DFT results

compound & method & remark & result \\
\hline
glassy hafnium silicon lanthanum oxide (Si/(Hf+Si+La) = 0.3, La/(Hf+Si+La) = 0.2) & r2SCAN with HSE06's shift & a learned potential made the glass & theoretical E_g (Tauc) 5.90 eV; refractive index (633 nm) 1.910 \\
glassy Sn-In-O (cation ratio Sn:In = 53:47) & r2SCAN+rVV10 & a learned potential made the glass & mass per unit volume 6.723 g/cm^3; tensile modulus 125 GPa; mean cation coordination number 5.87; bond length (mean) 2.112 angstrom; ΔE_f -1.78 eV/atom \\
amorphous In61Sn27Ga12 oxide & r2SCAN with HSE06's shift & a learned potential made the glass & refractive index (633 nm) 2.086 \\
amorphous Si85B15 oxide & r2SCAN+rVV10 & a learned potential made the glass & mass per unit volume 2.126 g/cm^3; tensile modulus 53.6 GPa; mean cation coordination number 3.85; bond length (mean) 1.591 angstrom; ΔE_f -2.92 eV/atom \\
glassy aluminum strontium silicon oxide (Sr/(Al+Sr+Si) = 0.22, Si/(Al+Sr+Si) = 0.19) & r2SCAN with HSE06's shift & a learned potential made the glass & theoretical E_g (Tauc) 5.69 eV; refractive index (633 nm) 1.624 \\
amorphous In40Ga23W19Zn18 oxide & r2SCAN+rVV10 & a learned potential made the glass & mass per unit volume 6.380 g/cm^3; tensile modulus 87.2 GPa; mean cation coordination number 5.06; bond length (mean) 2.015 angstrom; ΔE_f -1.93 eV/atom \\
glassy tin zinc aluminum hafnium oxide (Zn/(Sn+Zn+Al+Hf) = 0.3, Al/(Sn+Zn+Al+Hf) = 0.23, Hf/(Sn+Zn+Al+Hf) = 0.14) & DFT-r2SCAN & a learned potential made the glass & static k value 14.0 \\
amorphous N55Si45 at 2.805 g/cm³ & r2SCAN+rVV10 & a learned potential made the glass & tensile modulus 243 GPa; average atomic coordination 3.61; bond length (mean) 1.823 angstrom; ΔE_f -0.986 eV/atom; hydrostatic pressure P -8.7 GPa \\